Computed values

[r²SCAN+rVV10] P6/mmm BaAg5(11-21)/I-42m Cu2ZnGeS4(001) stack: shortest film–substrate distance = 2.66 angstrom, dipole potential step across the interface = -1.05 eV
[r²SCAN+rVV10 with HSE06 band edges] film of Cmc2_1 WP2(111) on Pnma Sb2Se3(100) (remark: this method failed a lab check: a barrier's change between two metals on one substrate): Schottky barrier to the conduction band = 0.733 eV, Schottky barrier to the valence band = 0.608 eV
[r²SCAN+rVV10] Ag(111) on Sn-ended Ti2SnC(0001) (211 MAX structure): ideal work of separation (W_sep) = 1.87 J m-2, min(W_sep, 2γ_metal) = 1.87 J m-2, wetting angle = 59.6 deg, equilibrium interfacial distance d_0 = 2.60 angstrom
[r²SCAN+rVV10 with HSE06 band edges] P-3m1 CaCd2As2(0001) on top of R-3m TlSbTe2(0001): VBO (CaCd2As2 − TlSbTe2) = -0.164 eV, CBO (CaCd2As2 − TlSbTe2) = 0.630 eV
[r²SCAN+rVV10 with HSE06 band edges] P6_3/mmc AgCoO2(0001) on top of P4_2/mnm SnO2(101): VBO (AgCoO2 − SnO2) = 1.56 eV, CBO (AgCoO2 − SnO2) = 1.50 eV
[r²SCAN+rVV10] R3m NiS(10-11)/P4_2/mnm MgF2(100) stack (remark: this method failed a lab check: work of separation): separation work = 0.170 J m-2
[HSE06 + spin-orbit coupling] GaAs0.1875P0.8125/Al0.25Ga0.75As0.8125P0.1875 heterojunction, coherently strained to (001)-oriented GaAs: CBO (Al0.25Ga0.75As0.8125P0.1875 − GaAs0.1875P0.8125) = 0.153 eV, VBO (GaAs0.1875P0.8125 − Al0.25Ga0.75As0.8125P0.1875) = -0.0195 eV, theoretical energy gap of GaAs0.1875P0.8125 = 1.63 eV, theoretical energy gap of Al0.25Ga0.75As0.8125P0.1875 = 1.77 eV
[r²SCAN+rVV10] P-1 HfZrO4(001) [baddeleyite (001)] on I-43d Bi4Ge3O12(100): separation work = 1.42 J m-2, shortest film–substrate distance = 1.75 angstrom, dipole potential step across the interface = -0.309 eV
[r²SCAN+rVV10 with HSE06 band edges] Fm-3m NaCl(100) on top of P6_3/mmc WS2(0001): VBO (NaCl − WS2) = -2.19 eV, CBO (NaCl − WS2) = 2.99 eV
[r²SCAN+rVV10] P4/mmm Sr2Nb5O9(001)/Cmcm TaB(010) stack: separation work = 2.62 J m-2, shortest film–substrate distance = 2.18 angstrom, contact potential difference = -1.71 eV
[r²SCAN+rVV10] Fm-3m Ca(110)/P6_3/mmc CaIn2P2(10-10) stack, coincidence cell 2: shortest film–substrate distance = 2.83 angstrom, dipole potential step across the interface = -0.0823 eV
[r²SCAN+rVV10] Pmc2_1 AlInN2(110) [wurtzite (10-10)]/R-3m MgAl2Se4(0001) stack: separation work = 0.381 J m-2, shortest film–substrate distance = 3.19 angstrom, dipole potential step across the interface = 0.404 eV